First-principles data

O vacancy plus F close to the interface between amorphous Al2O3 and β-phase Ga2O3(-201), 1.4 Å deep in a-Al2O3, measured from interface 1 by HSE06 (remark: one site in one model; shallow levels aren't counted) → stable charge across the gap of β-Ga2O3 1 e